Simulation summary

crystal  space group  functional  electron band mass [m_0]
orthorhombic AuHI  Fmmm  r²SCAN+rVV10  0.50
SrCaMg2F8  I-4  r²SCAN  0.55
trigonal YSiBO5  P3_1  r²SCAN  3.10
Zr3Pd4Bi2Sb2  I-42m  r²SCAN  0.72
tetragonal FeBaCl4  I4_122  r²SCAN+U+rVV10  40.00
orthorhombic Ge3Te2Se  Pmmn  r²SCAN+rVV10  0.17
LiMgCrO4  Cmcm  r²SCAN+U  11.00
rhombohedral SnK2Te3O12  R-3m  r²SCAN  0.33
rhombohedral RbAsF6  R-3m  r²SCAN  0.91
rhombohedral Ni2CuAsO6  R3  r²SCAN+U  9.80
cubic NbU3Rb4O12  Im-3m  r²SCAN+U  4.70
hexagonal CrBeY3S7  P6_3  r²SCAN  3.20
tetragonal Fe2Cu2Ba3O5Se2  I4/mmm  r²SCAN  19.00
orthorhombic RhLaO3  Imma  r²SCAN  1.50
orthorhombic AlCuLa2S5  Cmc2_1  r²SCAN  0.82
triclinic C9H14Br4  P-1  r²SCAN+rVV10  13.00